intermetallic PtPd₈Sn₂ [#71], (001) face, 11.8 Å thick layer | HISS | work function 4.9 eV